First-principles data

ordered Cd$_{0.6}$Hg$_{0.4}$S (space group Imm2), +1.5% biaxial strain in the (001) plane, other dimensions held | CHGNet 0.3.0+D3(BJ) (machine-learned potential) | elastic strain energy: 4.299 meV/atom | mean biaxial stress (tension positive): 1.752 GPa
hexagonal La2O2S (space group P-3m1), -1% uniaxial strain along [1-100] | DFT-LDA | elastic strain energy: 0.788 meV/atom | uniaxial stress σ (positive in tension): -1.347 GPa
alpha-Li$_{3}$N, +1% biaxial strain in the (0001) plane | PET-OMAD-S (machine-learned potential) | elastic strain energy: 1.023 meV/atom | mean biaxial stress (tension positive): 1.318 GPa
ordered Ge$_{0.5}$Si$_{0.5}$O$_{2}$ (space group P-42$_{1}$m), +1.6% biaxial strain in the (001) plane, other dimensions held | PET-OMAD-S (machine-learned potential) | elastic strain energy: 6.684 meV/atom | mean biaxial stress (tension positive): 7.328 GPa
SrAgAl3Ga3 (space group P4mm), -1% biaxial strain in the (100) plane | PET-OMAD-S (machine-learned potential) | elastic strain energy: 1.396 meV/atom | mean biaxial stress (tension positive): -1.160 GPa
SbS (space group P-3m1), -0.5% biaxial strain in the (0001) plane | rVV10 | elastic strain energy: 0.364 meV/atom | mean biaxial stress (tension positive): -0.443 GPa
cubic TiBaO$_{3}$ (space group Pm-3m), -1.6% biaxial strain in the (001) plane | PET-MAD-S 1.6 (machine-learned potential) | elastic strain energy: 7.166 meV/atom | mean biaxial stress (tension positive): -5.797 GPa
ordered In$_{2.5}$Ga$_{0.5}$AlNP$_{3}$ (space group Cm), +1% uniaxial strain along [001] | GGA-PBEsol | elastic strain energy: 0.661 meV/atom | uniaxial stress σ (positive in tension): 1.062 GPa
CoSc2O (space group R-3m), -3% uniaxial strain along [0001] | PET-OMat-S (machine-learned potential) | elastic strain energy: 6.237 meV/atom | uniaxial stress σ (positive in tension): -4.400 GPa
PtCs$_{2}$F$_{6}$ (space group P-3m1), +0.75% shear strain between [1-100] and [11-20] | r²SCAN | elastic strain energy: 0.046 meV/atom | shear stress: 0.105 GPa
Mg6SnSiNF (space group F-43m), -1.6% uniaxial strain along [111] | PET-MAD-S 1.6 (machine-learned potential) | elastic strain energy: 1.508 meV/atom | uniaxial stress σ (positive in tension): -1.859 GPa
TiMn$_{2}$S$_{4}$ (space group Cm), +0.8% biaxial strain in the (001) plane | PET-OMat-S (machine-learned potential) | elastic strain energy: 0.522 meV/atom | mean biaxial stress (tension positive): 0.638 GPa
GaAl2P3 (space group Cc), +1% uniaxial strain along [100] | GFN1-xTB (tight binding) | elastic strain energy: 0.659 meV/atom | uniaxial stress σ (positive in tension): 0.992 GPa
Pd$_{2}$B (space group Pnnm), -1.6% uniaxial strain along [010] | PET-OMat-S (machine-learned potential) | elastic strain energy: 0.897 meV/atom | uniaxial stress σ (positive in tension): -1.379 GPa
moganite (SiO2) (space group C2/c), +1.5% uniaxial strain along [100] | GGA-PBEsol | elastic strain energy: 0.318 meV/atom | uniaxial stress σ (positive in tension): 0.981 GPa
Ni$_{3}$PdZr$_{2}$HfSb$_{4}$ (space group Pm), +1.6% biaxial strain in the (001) plane, other dimensions held | PET-OMat-S (machine-learned potential) | elastic strain energy: 6.553 meV/atom | mean biaxial stress (tension positive): 3.206 GPa
InZnAsSe (space group R3m), +4.5% biaxial strain in the (0001) plane, other dimensions held | GGA-PBEsol | elastic strain energy: 38.91 meV/atom | mean biaxial stress (tension positive): 4.981 GPa
ordered In$_{0.6}$Al$_{0.4}$As$_{0.4}$Sb$_{0.6}$ (space group R3m), -3% biaxial strain in the (0001) plane | GGA-PBEsol | elastic strain energy: 17.87 meV/atom | mean biaxial stress (tension positive): -3.306 GPa
AlZnY (space group P6$_{3}$/mmc), -3.6% biaxial strain in the (0001) plane | r²SCAN | elastic strain energy: 30.14 meV/atom | mean biaxial stress (tension positive): -6.675 GPa
Sn$_{2}$Rb$_{2}$O$_{3}$ (space group R-3m), +1.2% shear strain between [1-100] and [0001] | GGA-PBEsol | elastic strain energy: 0.127 meV/atom | shear stress: 0.147 GPa
ordered Sn$_{0.1}$Si$_{0.4}$Ge$_{0.5}$ (space group Imm2), +4.5% shear strain between [100] and [001] | GGA-PBEsol | elastic strain energy: 8.733 meV/atom | shear stress: 2.739 GPa
Sb2SSeTe (space group C2/m), -1% biaxial strain in the (100) plane | rev-vdW-DF2 | elastic strain energy: 1.571 meV/atom | mean biaxial stress (tension positive): -0.879 GPa
SnPb$_{4}$STe$_{4}$ (space group I4/mmm), -1.6% uniaxial strain along [001] | r²SCAN | elastic strain energy: 3.266 meV/atom | uniaxial stress σ (positive in tension): -2.022 GPa
GaCoNi$_{2}$O$_{6}$ (space group R3), +2% biaxial strain in the (0001) plane | MACE-MPA-0 (machine-learned potential) | elastic strain energy: 6.994 meV/atom | mean biaxial stress (tension positive): 5.653 GPa
IrSbP (space group P2$_{1}$/c), +0.8% biaxial strain in the (001) plane | r²SCAN | elastic strain energy: 2.834 meV/atom | mean biaxial stress (tension positive): 3.010 GPa
Ru4CuAl5 (space group P4/mmm), +3% uniaxial strain along [100] | PET-OMAD-S (machine-learned potential) | elastic strain energy: 6.410 meV/atom | uniaxial stress σ (positive in tension): 5.245 GPa
ordered In$_{0.4}$Al$_{0.6}$P$_{0.2}$As$_{0.8}$ (space group Imm2), +3% biaxial strain in the (001) plane | GGA-PBEsol | elastic strain energy: 12.17 meV/atom | mean biaxial stress (tension positive): 2.602 GPa
MgCdZn4Se6 (space group P3m1), -2.25% uniaxial strain along [1-100] | PET-OMat-S+D3(BJ) (machine-learned potential) | elastic strain energy: 2.324 meV/atom | uniaxial stress σ (positive in tension): -1.348 GPa
SnCdAg$_{2}$TeS$_{2}$Se (space group Cm), +2.4% uniaxial strain along [010] | r²SCAN | elastic strain energy: 1.973 meV/atom | uniaxial stress σ (positive in tension): 0.981 GPa
Ga$_{7}$P$_{4}$Sb$_{3}$ (space group R3m), +1.5% biaxial strain in the (11-20) plane | PET-OMat-S (machine-learned potential) | elastic strain energy: 4.146 meV/atom | mean biaxial stress (tension positive): 1.775 GPa
Cr3Fe5 (space group Cmmm), +2% biaxial strain in the (001) plane, other dimensions held | MEAM (force field) | elastic strain energy: 10.41 meV/atom | mean biaxial stress (tension positive): 6.666 GPa
ordered K$_{0.5}$Na$_{0.5}$SrCl$_{3}$ (space group R3), -1.6% biaxial strain in the (10-10) plane | PET-OMAD-S (machine-learned potential) | elastic strain energy: 1.210 meV/atom | mean biaxial stress (tension positive): -0.415 GPa